Relaxed structures from a DFT study of these cases:
- an O vacancy with added Se near the interface of amorphous SiO2 on amorphous InGaZnO4
- an O vacancy near the interface of amorphous SiO2 on amorphous InGaZnO4

They can include metastable forms and reference structures, such as a clean host or a free molecule. Learned potentials proposed many of the starting structures, and made any amorphous part.

A periodic cell (Ga20In20O149SeSi35Zn20, charge +3, net moment 1 μB), relaxed in HSE06:
245
Lattice="11 0 0 0 11 0 0 0 26.3236" pbc="T T T"
Si 9.325 10.049 0.118
O 4.765 10.282 0.053
O 7.636 9.94 0.241
O 9.796 0.511 0.439
O 6.74 1.88 0.375
Zn 8.888 2.117 0.464
O 4.678 3.727 0.547
O 1.585 7.476 0.522
Zn 0.45 5.808 0.568
Ga 6.284 0.148 0.71
O 2.188 2.482 0.734
O 2.144 10.407 0.821
In 5.406 5.771 0.878
O 9.541 6.027 1.001
O 6.635 7.441 1.123
O 10.019 9.019 1.196
In 8.598 7.588 1.836
Ga 0.955 8.722 1.886
Zn 3.051 3.846 1.955
O 9.139 3.18 2.084
In 1.919 0.983 2.18
O 1.091 4.717 2.186
O 6.041 10.826 2.493
O 4.349 5.406 2.682
Zn 4.596 9.412 2.678
Ga 10.736 3.585 2.827
O 2.737 8.467 2.853
O 0.052 7.465 3.104
O 0.765 10.264 3.12
O 6.057 2.857 3.242
Zn 7.892 2.413 3.255
O 0.526 2.024 3.378
O 3.501 10.955 3.382
O 3.189 2.561 3.487
Zn 3.695 7.001 3.743
O 8.182 8.526 3.659
Ga 5.574 4.526 3.81
Zn 0.876 5.87 3.839
Zn 7.426 10.29 3.802
O 7.038 5.631 3.942
In 5.03 1.237 4.009
O 8.564 0.851 4.192
Ga 2.242 9.834 4.166
O 5.154 8.263 4.251
O 10.379 4.465 4.498
In 10.636 0.592 4.591
In 9.98 8.086 4.748
Zn 6.859 7.423 4.816
O 2.431 6.141 4.983
Ga 2.545 2.169 5.176
In 8.442 4.91 5.315
O 6.226 10.96 5.276
O 1.713 0.549 5.468
O 4.807 4.623 5.5
O 10.547 9.798 5.627
O 7.288 3.209 5.725
O 2.666 9.017 5.724
O 4.245 1.871 5.948
O 8.652 6.915 5.879
Zn 5.074 9.391 5.929
O 0.214 7.019 6.179
In 7.824 1.208 6.3
O 1.834 3.523 6.317
Zn 10.806 3.519 6.28
Ga 3.149 4.939 6.274
O 10.013 1.714 6.387
Ga 1.939 7.519 6.517
Ga 5.687 3.546 6.776
O 6.217 7.99 6.882
O 9.416 4.673 7.282
In 2.084 10.461 7.3
O 3.209 6.423 7.438
Zn 10.023 10.19 7.377
O 8.159 10.37 7.426
Ga 10.007 6.479 7.469
O 4.301 10.178 7.581
Ga 4.531 1.005 7.679
O 6.158 1.88 7.677
O 3.946 3.893 7.879
O 6.451 4.911 7.934
Zn 5.235 6.638 7.892
Ga 7.479 8.757 7.97
O 1.638 8.572 8.168
O 2.76 1.268 8.299
Zn 10.322 1.676 8.449
Ga 2.346 3.047 8.416
O 0.341 10.976 8.435
O 8.806 7.512 8.551
O 8.462 2.246 8.652
Ga 7.978 4.058 8.694
O 0.43 6.122 8.792
O 0.537 3.208 8.852
In 2.347 7.018 9.428
Ga 6.801 1.58 9.527
O 4.538 7.664 9.492
O 5.054 0.761 9.68
Zn 4.817 4.127 9.729
O 6.958 9.133 9.719
Ga 10.877 4.679 9.76
In 4.829 9.689 9.795
O 9.022 5.008 9.954
Zn 0.83 9.669 9.972
O 6.579 3.363 10.166
Ga 8.42 6.764 10.217
O 3.083 3.108 10.256
O 2.746 10.13 10.5
O 3.668 5.629 10.565
In 3.001 1.138 10.738
O 10.28 10.584 10.82
O 6.699 6.267 11.014
O 7.508 0.83 11.075
O 1.438 8.051 11.099
In 8.356 9.888 11.094
Ga 4.866 6.95 11.271
O 0.688 5 11.413
O 9.255 7.67 11.523
O 9.666 2.64 11.592
Zn 2.564 4.374 11.625
Ga 10.537 1.037 11.934
O 4.817 8.781 11.936
O 1.313 1.588 12.105
In 7.597 2.714 12.077
In 0.242 6.992 12.422
O 3.803 0.45 12.537
In 2.77 9.241 12.623
Zn 10.723 3.852 12.692
Se 7.172 5.485 12.653
O 5.62 2.567 12.954
O 7.587 9.463 12.971
O 4.634 6.4 13.064
O 9.893 0.048 13.448
Si 4.869 1.191 13.481
O 2.994 4.492 13.522
O 2.143 7.148 13.524
Zn 8.521 7.858 13.54
O 10.207 5.54 13.614
Ga 5.741 9.193 13.584
O 10.43 8.406 13.784
O 1.343 10.283 13.849
O 5.962 0.097 13.901
Si 3.284 6.088 13.899
Zn 7.911 0.177 14.049
O 8.252 2.112 14.089
In 1.787 1.461 14.18
O 10.919 2.656 14.196
Si 10.796 9.907 14.219
O 4.026 9.266 14.517
O 3.927 1.886 14.632
In 4.826 3.806 14.562
O 6.524 7.84 14.606
O 6.444 5.095 14.82
Si 9.52 2.562 15.027
Si 9.754 5.486 15.175
O 8.546 6.585 15.318
O 9.147 4.05 15.544
O 3.655 5.858 15.508
Si 6.889 6.542 15.47
O 10.348 10.068 15.77
O 10.983 5.819 16.128
Si 4.059 9.59 16.125
O 1.633 1.678 16.155
O 9.704 1.583 16.285
O 5.372 10.48 16.39
O 7.882 10.834 16.433
Si 9.493 0.05 16.726
O 2.775 10.377 16.675
O 4.426 3.801 16.787
Si 3.537 5.207 17.016
O 6.495 6.716 17.009
O 4.308 8.253 16.975
O 6.182 1.802 17.232
Si 6.493 0.196 17.252
Si 2.338 0.83 17.296
O 2.031 4.886 17.432
Si 0.537 5.525 17.61
Si 4.881 2.564 17.849
O 3.659 1.548 17.938
Si 5.266 7.331 17.879
O 4.296 6.047 18.151
O 9.864 10.756 18.246
O 0.626 6.977 18.294
O 10.585 4.531 18.445
O 1.326 0.641 18.531
O 6.541 10.646 18.762
O 5.899 8.103 19.15
Si 10.863 0.633 19.194
O 5.288 3.243 19.239
O 10.113 2.059 19.265
O 2.635 8.101 19.582
Si 10.355 3.572 19.736
Si 1.202 7.368 19.741
Si 5.945 9.595 19.849
O 4.403 9.92 20.218
O 3.136 3.969 20.466
O 0.216 8.374 20.518
O 0.677 3.516 20.64
Si 4.726 3.877 20.621
O 1.409 6.011 20.569
O 0.036 10.988 20.648
O 9.134 4.111 20.667
O 5.26 5.39 20.829
Si 3.361 8.851 20.824
Si 1.789 4.551 21.109
O 6.761 9.71 21.222
Si 0.614 9.685 21.397
O 2.221 9.661 21.63
O 4.086 7.695 21.716
O 5.1 2.968 21.892
Si 5.01 6.412 22.059
Si 8.869 3.953 22.258
O 6.474 6.933 22.441
O 7.629 2.974 22.524
O 1.9 4.677 22.705
Si 6.837 10.331 22.741
O 6.152 0.794 22.821
O 8.914 7.986 22.839
O 10.94 9.641 22.844
Si 6.184 2.391 22.941
O 10.23 3.451 22.966
O 8.538 5.376 23.006
O 8.427 10.554 23.02
Si 7.86 6.844 23.217
O 4.345 5.547 23.282
Si 9.474 9.399 23.424
O 6.184 9.366 23.838
Si 2.915 5.042 23.89
O 5.801 2.856 24.459
Si 10.603 3.456 24.542
O 2.369 6.328 24.723
O 0.75 2.36 24.837
O 2.986 3.686 24.794
O 7.593 6.888 24.827
O 9.64 9.357 25.021
O 2.994 0.906 25.13
O 2.848 9.07 25.068
O 10.908 4.935 25.175
O 9.15 3.18 25.251
Si 2.262 2.356 25.428
In 8.723 5.254 25.627
In 6.213 8.427 25.61
Si 2.77 7.56 25.693
Si 3.169 10.457 25.884
Si 5.969 3.192 26.034
O 4.325 7.259 26.161
O 6.889 4.53 26.277

A periodic cell (Ga20In20O149SeSi35Zn20, charge +3, net moment 1 μB), relaxed in HSE06:
245
Lattice="11 0 0 0 11 0 0 0 26.3236" pbc="T T T"
Si 9.325 10.038 0.12
O 4.745 10.252 0.081
O 7.634 9.909 0.246
O 9.787 0.503 0.44
O 6.739 1.854 0.364
Zn 8.883 2.109 0.47
O 1.594 7.444 0.499
O 4.672 3.693 0.551
Zn 0.435 5.794 0.591
Ga 6.285 0.124 0.709
O 2.185 2.436 0.745
O 2.108 10.354 0.821
In 5.39 5.741 0.861
O 9.517 6.025 0.983
O 6.566 7.45 1.128
O 10.027 9.011 1.195
In 8.547 7.603 1.744
Ga 1.012 8.714 1.843
Zn 3.048 3.811 1.957
O 9.149 3.17 2.092
In 1.921 0.943 2.195
O 1.111 4.682 2.178
O 6.065 10.806 2.494
O 4.358 5.366 2.671
Zn 4.649 9.382 2.661
Ga 10.767 3.539 2.82
O 2.818 8.443 2.823
O 0.164 7.422 3.038
Zn 7.91 2.352 3.24
O 6.073 2.802 3.224
O 0.79 10.197 3.155
O 0.522 1.964 3.368
O 3.522 10.937 3.362
O 3.201 2.545 3.507
O 8.207 8.521 3.588
Zn 3.756 6.971 3.724
Ga 5.577 4.468 3.789
Zn 7.452 10.276 3.803
O 7.039 5.58 3.885
Zn 0.937 5.837 3.854
In 5.048 1.201 4.027
Ga 2.3 9.781 4.146
O 8.6 0.82 4.198
O 5.205 8.236 4.258
O 10.436 4.436 4.477
In 10.052 8.129 4.586
In 10.672 0.571 4.666
Zn 6.905 7.387 4.739
O 2.518 6.119 4.982
Ga 2.578 2.149 5.199
In 8.469 4.824 5.199
O 6.252 10.92 5.28
O 1.735 0.534 5.487
O 4.849 4.572 5.494
O 7.306 3.171 5.699
O 8.714 6.872 5.68
O 2.736 9.007 5.72
O 10.514 9.755 5.656
Zn 5.103 9.36 5.941
O 4.268 1.824 5.963
O 0.306 6.984 6.046
In 7.869 1.192 6.294
O 1.888 3.521 6.335
Zn 10.852 3.539 6.302
Ga 3.217 4.924 6.288
O 10.041 1.765 6.372
Ga 2.009 7.496 6.493
Ga 5.744 3.542 6.794
O 6.283 7.988 6.913
Ga 9.944 6.506 7.141
O 9.437 4.718 7.197
In 2.116 10.446 7.311
O 3.206 6.389 7.481
Zn 10.065 9.841 7.486
O 8.233 10.47 7.472
O 4.333 10.162 7.607
Ga 4.575 0.991 7.705
O 6.206 1.872 7.687
O 4.008 3.88 7.897
O 6.489 4.948 7.901
Zn 5.304 6.66 7.979
Ga 7.469 8.884 7.967
O 1.639 8.528 8.126
O 9.137 7.878 8.24
O 2.791 1.258 8.316
Zn 10.306 1.589 8.385
Ga 2.392 3.041 8.401
O 0.344 10.91 8.399
O 8.51 2.329 8.702
O 0.563 3.212 8.781
Ga 7.949 4.124 8.763
O 0.203 6.252 8.982
Ga 6.856 1.594 9.547
In 2.378 7.087 9.465
O 4.541 7.668 9.542
O 5.093 0.775 9.703
O 6.975 9.23 9.697
Zn 4.811 4.174 9.78
Ga 10.865 4.546 9.803
Ga 9.583 6.942 9.793
In 4.858 9.692 9.835
O 9.059 5.123 9.896
Zn 0.854 9.77 10.044
O 6.582 3.39 10.147
O 3.079 3.139 10.261
O 2.766 10.165 10.5
O 3.58 5.661 10.602
In 3.046 1.169 10.745
O 10.29 10.703 10.787
O 7.566 0.882 11.121
O 6.454 6.095 11.062
O 1.465 8.106 11.14
In 8.402 9.886 11.079
O 9.495 7.838 11.306
O 0.662 5.021 11.426
Ga 4.8 6.926 11.385
O 9.716 2.753 11.555
Zn 2.529 4.376 11.66
Ga 10.546 1.131 11.922
O 4.795 8.786 11.972
O 1.337 1.633 12.114
In 7.621 2.823 12.072
Se 7.466 5.608 12.38
O 3.815 0.476 12.549
In 0.244 7.052 12.487
In 2.769 9.281 12.658
Zn 10.728 3.917 12.756
O 5.625 2.61 12.935
O 7.578 9.457 12.934
O 4.531 6.407 13.167
O 9.883 0.099 13.411
Si 4.886 1.236 13.48
O 2.895 4.497 13.568
O 10.154 5.596 13.646
O 2.053 7.177 13.609
Ga 5.724 9.212 13.606
Zn 8.455 7.933 13.734
O 10.353 8.462 13.79
O 1.315 10.315 13.85
O 5.965 0.12 13.903
Zn 7.901 0.241 13.9
Si 3.179 6.094 13.972
O 8.255 2.156 14.06
In 1.799 1.511 14.188
O 10.905 2.675 14.208
Si 10.763 9.962 14.212
O 4.006 9.293 14.533
O 3.943 1.931 14.628
In 4.811 3.865 14.554
O 6.523 7.849 14.605
O 6.358 5.101 14.943
Si 9.501 2.582 15.036
Si 9.711 5.509 15.216
O 8.493 6.587 15.375
Si 6.818 6.531 15.504
O 9.128 4.062 15.563
O 3.532 5.873 15.573
O 10.306 10.111 15.757
Si 4.018 9.614 16.145
O 1.634 1.733 16.158
O 10.954 5.838 16.155
O 9.663 1.601 16.291
O 5.34 10.487 16.404
O 7.846 10.835 16.483
Si 9.448 0.069 16.737
O 2.731 10.415 16.667
O 4.366 3.807 16.818
O 6.45 6.809 17.036
O 4.228 8.28 17.006
Si 3.477 5.201 17.065
O 6.152 1.816 17.235
Si 6.456 0.21 17.273
Si 2.315 0.868 17.303
O 1.977 4.872 17.508
Si 0.492 5.532 17.643
Si 4.855 2.578 17.858
Si 5.2 7.361 17.904
O 3.642 1.549 17.964
O 4.252 6.061 18.175
O 9.852 10.763 18.247
O 0.593 6.982 18.33
O 1.292 0.69 18.529
O 10.512 4.548 18.458
O 6.477 10.671 18.789
Si 10.835 0.649 19.199
O 5.282 3.249 19.248
O 5.822 8.125 19.184
O 10.061 2.064 19.283
O 2.61 8.106 19.62
Si 10.312 3.579 19.745
Si 1.178 7.37 19.773
Si 5.896 9.615 19.875
O 4.364 9.943 20.28
O 3.119 3.974 20.454
O 0.187 8.378 20.543
O 0.652 3.518 20.62
Si 4.709 3.884 20.62
O 1.387 6.016 20.609
O 0.026 10.997 20.648
O 9.107 4.124 20.693
O 5.238 5.398 20.834
Si 3.334 8.853 20.867
Si 1.77 4.54 21.105
O 6.741 9.708 21.234
Si 0.587 9.695 21.41
O 2.188 9.657 21.671
O 4.061 7.693 21.755
O 5.08 2.978 21.896
Si 4.986 6.405 22.074
Si 8.852 3.947 22.281
O 7.611 2.97 22.541
O 6.452 6.917 22.469
O 1.887 4.616 22.704
Si 6.802 10.33 22.749
O 6.12 0.794 22.814
O 8.888 7.981 22.848
O 10.902 9.663 22.849
Si 6.159 2.389 22.94
O 10.219 3.439 22.974
O 8.524 5.365 23.051
O 8.388 10.55 23.051
Si 7.84 6.838 23.238
O 4.326 5.517 23.284
Si 9.444 9.397 23.433
O 6.132 9.373 23.843
Si 2.896 5.004 23.884
O 5.776 2.842 24.461
Si 10.598 3.431 24.549
O 2.337 6.305 24.686
O 0.74 2.328 24.845
O 2.969 3.66 24.809
O 7.577 6.892 24.85
O 9.634 9.342 25.026
O 2.978 0.87 25.144
O 2.846 9.044 25.057
O 9.139 3.154 25.248
O 10.905 4.903 25.193
Si 2.25 2.325 25.439
In 8.717 5.229 25.609
In 6.164 8.412 25.597
Si 2.76 7.523 25.658
Si 3.152 10.42 25.89
Si 5.961 3.166 26.033
O 4.315 7.208 26.109
O 6.881 4.508 26.271

A periodic cell (Ga20In20O149SeSi35Zn20, charge +2), relaxed in HSE06:
245
Lattice="11 0 0 0 11 0 0 0 26.3236" pbc="T T T"
O 6.877 4.554 0.017
O 4.757 10.303 0.033
Si 9.323 10.066 0.104
O 7.631 9.953 0.197
O 6.726 1.893 0.426
O 9.78 0.527 0.45
Zn 8.867 2.13 0.49
O 1.552 7.489 0.513
O 4.655 3.749 0.586
Zn 0.423 5.812 0.557
Ga 6.28 0.148 0.707
O 2.166 2.483 0.718
O 2.144 10.42 0.811
In 5.375 5.802 0.9
O 9.513 6.043 0.979
O 6.593 7.482 1.126
O 9.996 9.028 1.188
In 8.569 7.601 1.811
Zn 3.021 3.844 1.946
Ga 0.937 8.711 1.889
O 9.104 3.189 2.107
In 1.925 0.982 2.175
O 1.071 4.714 2.167
O 6.043 10.787 2.482
O 4.312 5.407 2.686
Zn 4.598 9.375 2.674
Ga 10.721 3.575 2.816
O 2.725 8.448 2.847
O 0.036 7.452 3.086
O 0.761 10.247 3.107
O 6.026 2.826 3.217
O 0.5 2.004 3.341
Zn 7.87 2.403 3.287
O 3.511 10.924 3.368
O 3.169 2.525 3.455
O 8.163 8.504 3.646
Ga 5.535 4.493 3.787
Zn 0.855 5.859 3.835
Zn 3.664 6.986 3.764
Zn 7.422 10.267 3.807
O 7 5.594 3.924
In 5.038 1.194 4.004
O 8.552 0.827 4.186
O 5.142 8.23 4.247
Ga 2.239 9.823 4.158
O 10.371 4.462 4.474
In 10.63 0.575 4.569
In 9.965 8.077 4.727
Zn 6.846 7.386 4.812
O 2.399 6.123 4.992
Ga 2.553 2.141 5.158
In 8.414 4.87 5.284
O 6.222 10.917 5.277
O 1.722 0.514 5.424
O 4.753 4.56 5.463
O 10.518 9.79 5.615
O 7.263 3.148 5.684
O 2.649 8.989 5.716
O 8.64 6.88 5.832
O 4.251 1.832 5.932
Zn 5.072 9.351 5.928
O 0.198 7.058 6.173
In 7.852 1.183 6.316
O 10.045 1.69 6.345
O 1.828 3.488 6.268
Zn 10.816 3.496 6.252
Ga 3.121 4.904 6.273
Ga 1.933 7.496 6.538
Ga 5.633 3.474 6.73
O 6.199 7.945 6.87
O 9.417 4.639 7.207
In 2.068 10.429 7.268
O 3.205 6.387 7.434
Ga 9.983 6.451 7.427
Zn 10.02 10.123 7.389
O 8.155 10.333 7.43
O 4.308 10.1 7.601
Ga 4.519 0.924 7.687
O 6.125 1.807 7.658
O 6.45 4.888 7.791
O 3.927 3.847 7.867
Zn 5.239 6.579 7.902
Ga 7.452 8.723 7.955
O 2.762 1.196 8.248
O 1.701 8.556 8.209
Zn 10.337 1.633 8.42
Ga 2.352 2.959 8.429
O 0.348 10.927 8.418
O 8.459 2.191 8.511
O 8.777 7.475 8.5
Ga 7.939 4.008 8.583
O 0.436 6.08 8.704
O 0.539 3.177 8.79
In 2.353 6.943 9.435
Ga 6.799 1.506 9.466
O 4.558 7.54 9.552
O 5.056 0.673 9.73
Zn 4.799 4.026 9.744
Ga 10.828 4.649 9.665
O 6.946 9.061 9.716
O 8.982 4.992 9.807
In 4.818 9.572 9.815
O 6.609 3.333 9.99
Zn 0.926 9.658 10.018
O 3.101 3.018 10.228
Ga 8.367 6.723 10.171
O 3.618 5.526 10.584
O 2.874 10.105 10.746
O 10.357 10.545 10.804
O 7.638 0.791 10.937
In 3.114 1.112 10.954
In 8.426 9.83 11.04
O 6.683 6.157 11.085
O 1.451 7.995 11.077
O 0.581 5.035 11.311
Ga 4.843 6.729 11.397
O 9.238 7.701 11.401
O 9.758 2.631 11.461
Zn 2.411 4.275 11.535
Ga 10.595 1.021 11.897
In 7.73 2.72 11.882
O 1.3 1.69 12.003
O 4.769 8.506 12.071
In 0.173 6.983 12.369
O 5.743 2.629 12.535
Se 7.551 5.378 12.55
Zn 10.665 3.908 12.645
In 2.716 8.981 12.763
O 7.567 9.477 12.898
O 3.614 1.103 12.998
O 4.477 5.772 13.136
O 9.877 0.066 13.383
O 2.401 4.227 13.473
O 2.126 6.943 13.462
Zn 8.466 7.85 13.518
Si 5.078 1.528 13.567
Ga 5.761 9.212 13.584
O 5.942 0.166 13.677
O 10.239 5.571 13.661
O 10.351 8.406 13.707
O 1.316 10.169 13.709
Zn 7.898 0.224 13.904
Si 3.026 5.686 13.944
In 1.945 2.059 14.024
O 8.23 2.167 14.019
O 10.872 2.696 14.131
Si 10.79 9.905 14.135
In 5.624 4.218 14.183
O 6.611 7.799 14.506
O 4.066 9.266 14.514
O 4.858 2.448 14.858
Si 9.49 2.597 14.981
Si 9.79 5.524 15.227
O 8.66 6.687 15.45
O 9.121 4.086 15.509
O 3.417 5.622 15.511
O 6.399 5.313 15.634
Si 7.013 6.766 15.7
O 10.34 10.078 15.692
O 2.043 2.011 15.991
Si 4.053 9.715 16.098
O 9.72 1.594 16.213
O 0.071 5.744 16.151
O 5.381 10.611 16.279
O 7.881 10.841 16.427
O 2.741 10.536 16.511
Si 9.493 0.056 16.657
O 4.396 3.778 17.091
Si 3.571 5.144 17.072
O 6.671 7.412 17.128
O 4.237 8.465 17.08
Si 2.443 1.01 17.161
Si 6.498 0.217 17.253
O 6.283 1.812 17.398
O 2.076 4.97 17.663
Si 0.569 5.553 17.671
Si 5.257 7.529 17.915
O 3.76 1.448 18.012
Si 4.94 2.547 17.969
O 4.432 6.15 17.995
O 1.249 0.913 18.236
O 9.891 10.795 18.181
O 0.566 7.034 18.316
O 10.558 4.583 18.479
O 6.469 10.553 18.722
Si 10.895 0.726 19.064
O 10.068 2.098 19.271
O 5.339 3.101 19.437
O 5.709 8.12 19.353
O 2.598 8.159 19.621
Si 10.318 3.608 19.75
Si 1.165 7.415 19.754
Si 5.864 9.647 19.915
O 4.344 10.014 20.35
O 0.228 0.047 20.477
O 3.108 3.988 20.456
O 0.17 8.413 20.537
O 1.382 6.053 20.582
O 0.633 3.557 20.667
Si 4.689 3.861 20.69
O 9.087 4.136 20.68
O 5.222 5.384 20.866
Si 3.329 8.878 20.882
Si 1.768 4.585 21.099
O 6.738 9.814 21.251
Si 0.601 9.753 21.352
O 2.176 9.64 21.718
O 4.044 7.704 21.761
O 4.971 3.033 22.044
Si 4.989 6.433 22.072
Si 8.816 3.981 22.265
O 6.462 6.963 22.43
O 7.547 3.039 22.54
O 1.904 4.704 22.698
O 10.825 9.831 22.744
O 8.886 8.047 22.849
Si 6.757 10.384 22.783
O 6.078 0.846 22.886
Si 6.117 2.441 23.003
O 10.166 3.449 22.974
O 8.529 5.417 23.022
O 8.331 10.611 23.127
Si 7.841 6.888 23.215
O 4.346 5.589 23.329
Si 9.43 9.475 23.419
O 6.081 9.382 23.833
Si 2.908 5.06 23.891
O 5.792 2.889 24.534
Si 10.568 3.462 24.541
O 2.338 6.336 24.73
O 0.727 2.375 24.823
O 2.967 3.701 24.797
O 7.564 6.922 24.827
O 9.692 9.399 25.005
O 2.971 0.917 25.11
O 2.829 9.081 25.061
O 10.876 4.944 25.164
O 9.122 3.188 25.27
Si 2.24 2.367 25.415
In 8.69 5.268 25.609
In 6.164 8.447 25.601
Si 2.741 7.573 25.689
Si 3.157 10.472 25.869
Si 5.958 3.213 26.1
O 4.291 7.274 26.17

A periodic cell (Ga20In20O149SeSi35Zn20, charge +2), relaxed in HSE06:
245
Lattice="11 0 0 0 11 0 0 0 26.3236" pbc="T T T"
O 4.762 10.296 0.035
Si 9.309 10.06 0.123
O 7.621 9.95 0.236
O 9.769 0.528 0.428
O 6.719 1.89 0.355
Zn 8.857 2.135 0.505
O 4.662 3.745 0.539
O 1.571 7.488 0.521
Zn 0.44 5.814 0.576
Ga 6.273 0.161 0.708
O 2.186 2.487 0.73
O 2.148 10.425 0.816
In 5.394 5.783 0.878
O 9.529 6.037 0.997
O 6.627 7.449 1.121
O 10.004 9.034 1.204
In 8.59 7.593 1.842
Ga 0.951 8.721 1.902
Zn 3.036 3.855 1.958
O 9.107 3.186 2.124
In 1.93 0.99 2.186
O 1.08 4.718 2.18
O 6.04 10.819 2.486
O 4.337 5.41 2.674
Zn 4.599 9.404 2.69
Ga 10.724 3.585 2.829
O 2.731 8.467 2.855
O 0.043 7.461 3.099
O 0.772 10.267 3.112
O 6.036 2.852 3.202
O 0.511 2.018 3.358
Zn 7.884 2.442 3.355
O 3.51 10.948 3.38
O 3.176 2.549 3.473
O 8.18 8.527 3.657
Ga 5.57 4.521 3.789
Zn 3.686 7.001 3.751
Zn 7.426 10.289 3.804
O 7.034 5.624 3.931
Zn 0.863 5.866 3.854
In 5.039 1.23 4.005
O 8.573 0.833 4.2
O 5.157 8.25 4.245
Ga 2.241 9.843 4.176
O 10.383 4.473 4.49
In 10.646 0.59 4.591
Zn 6.861 7.415 4.827
In 9.977 8.084 4.752
O 2.429 6.133 4.98
Ga 2.562 2.167 5.178
In 8.438 4.915 5.321
O 6.224 10.949 5.268
O 1.737 0.541 5.455
O 4.8 4.599 5.473
O 7.304 3.171 5.643
O 10.603 9.785 5.613
O 2.679 9.003 5.719
O 4.264 1.875 5.938
O 8.643 6.92 5.864
Zn 5.079 9.38 5.928
O 0.214 7.012 6.175
In 7.853 1.192 6.316
O 1.848 3.521 6.3
Zn 10.825 3.519 6.277
Ga 3.16 4.935 6.275
O 10.042 1.711 6.371
Ga 1.942 7.512 6.523
Ga 5.695 3.521 6.737
O 6.22 7.98 6.874
O 9.436 4.662 7.241
In 2.112 10.451 7.303
O 3.224 6.419 7.429
Zn 10.063 10.152 7.369
O 8.201 10.325 7.358
Ga 10.03 6.459 7.486
O 6.179 1.868 7.648
O 4.311 10.174 7.573
Ga 4.553 0.996 7.683
O 6.503 4.911 7.814
O 3.963 3.892 7.874
Zn 5.257 6.622 7.903
Ga 7.497 8.739 7.952
O 1.647 8.559 8.162
O 2.782 1.267 8.281
Zn 10.344 1.661 8.444
Ga 2.368 3.042 8.424
O 0.367 10.968 8.415
O 8.82 7.499 8.539
O 8.474 2.216 8.6
Ga 7.972 4.038 8.662
O 0.556 3.195 8.827
O 0.466 6.092 8.774
In 2.373 7.011 9.435
Ga 6.82 1.569 9.53
O 4.549 7.651 9.495
O 5.078 0.758 9.669
Zn 4.814 4.119 9.744
O 6.972 9.192 9.675
Ga 10.897 4.654 9.758
In 4.844 9.677 9.81
O 9.05 4.996 9.874
Zn 0.852 9.667 9.976
O 6.587 3.373 10.062
Ga 8.427 6.726 10.214
O 3.089 3.102 10.26
O 2.762 10.13 10.48
O 3.695 5.614 10.57
In 3.023 1.131 10.754
O 10.304 10.602 10.783
O 6.699 6.256 10.904
O 7.559 0.874 11.084
O 1.456 8.046 11.091
In 8.386 9.892 11.065
Ga 4.894 6.931 11.305
O 0.7 5.011 11.398
O 9.738 2.658 11.522
O 9.27 7.701 11.464
Zn 2.569 4.383 11.635
Ga 10.568 1.054 11.908
O 4.833 8.799 11.917
In 7.656 2.826 12.037
O 1.348 1.574 12.097
In 0.219 7.013 12.411
O 3.814 0.426 12.546
Se 7.177 5.394 12.537
In 2.776 9.216 12.644
Zn 10.71 3.879 12.689
O 5.635 2.544 12.895
O 7.578 9.466 12.917
O 4.522 6.522 13.097
O 9.894 0.059 13.401
Si 4.883 1.197 13.472
O 2.983 4.531 13.527
Zn 8.46 7.799 13.482
O 10.286 5.549 13.641
O 2.05 7.189 13.568
Ga 5.747 9.184 13.579
O 10.369 8.42 13.749
O 1.325 10.276 13.842
O 5.962 0.093 13.917
Zn 7.904 0.219 13.894
Si 3.21 6.139 13.93
O 8.271 2.129 14.047
In 1.806 1.463 14.175
O 10.929 2.635 14.161
Si 10.767 9.908 14.192
In 4.876 3.866 14.46
O 6.557 7.804 14.536
O 4.032 9.265 14.525
O 3.941 1.934 14.597
Si 9.532 2.557 15.001
O 6.362 5.077 15.103
Si 9.766 5.492 15.177
O 8.544 6.563 15.308
O 9.184 4.041 15.531
O 3.547 5.927 15.536
Si 6.884 6.543 15.497
O 10.308 10.072 15.741
O 1.637 1.718 16.147
Si 4.042 9.611 16.128
O 10.977 5.834 16.157
O 9.698 1.578 16.263
O 5.348 10.503 16.404
O 7.858 10.842 16.487
O 2.748 10.409 16.645
Si 9.467 0.05 16.712
O 4.356 3.807 16.773
Si 3.526 5.232 17.014
O 6.56 6.935 17.024
O 4.258 8.296 17.017
O 6.162 1.833 17.227
Si 6.468 0.227 17.265
Si 2.332 0.86 17.284
O 2.031 4.941 17.512
Si 0.526 5.553 17.636
Si 4.853 2.599 17.82
O 3.654 1.552 17.943
Si 5.269 7.388 17.881
O 4.358 6.057 18.117
O 9.876 10.761 18.229
O 0.578 7.008 18.325
O 1.323 0.671 18.525
O 10.572 4.551 18.467
O 6.483 10.693 18.787
Si 10.859 0.646 19.177
O 5.262 3.271 19.222
O 5.842 8.141 19.197
O 10.101 2.069 19.265
O 2.604 8.121 19.61
Si 10.342 3.58 19.742
Si 1.171 7.387 19.764
Si 5.903 9.637 19.87
O 4.366 9.958 20.269
O 3.117 3.988 20.476
O 0.031 0.004 20.636
Si 4.709 3.896 20.605
O 1.383 6.027 20.588
O 0.186 8.385 20.554
O 0.657 3.524 20.657
O 9.118 4.113 20.677
O 5.239 5.409 20.829
Si 3.335 8.868 20.851
Si 1.769 4.564 21.115
O 6.738 9.745 21.235
Si 0.59 9.708 21.409
O 4.061 7.708 21.738
O 2.192 9.67 21.664
O 5.092 2.984 21.875
Si 4.991 6.426 22.061
Si 8.854 3.961 22.266
O 6.458 6.943 22.443
O 7.613 2.986 22.537
O 1.881 4.689 22.712
O 6.121 0.813 22.841
O 8.894 8.006 22.84
Si 6.805 10.35 22.755
Si 6.16 2.411 22.939
O 10.906 9.688 22.852
O 10.207 3.455 22.983
O 8.527 5.39 23.008
O 8.393 10.573 23.05
Si 7.844 6.858 23.217
O 4.332 5.555 23.285
Si 9.447 9.419 23.435
O 6.151 9.374 23.841
Si 2.901 5.052 23.891
O 5.772 2.887 24.451
Si 10.588 3.461 24.557
O 2.359 6.339 24.726
O 0.739 2.367 24.842
O 2.971 3.695 24.793
O 7.58 6.902 24.827
O 9.626 9.358 25.029
O 2.985 0.917 25.117
O 2.837 9.081 25.064
O 10.898 4.944 25.178
O 9.142 3.188 25.28
Si 2.253 2.364 25.427
In 8.71 5.266 25.625
In 6.198 8.442 25.615
Si 2.758 7.573 25.695
Si 3.164 10.47 25.876
Si 5.951 3.207 26.028
O 4.312 7.273 26.164
O 6.875 4.543 26.271
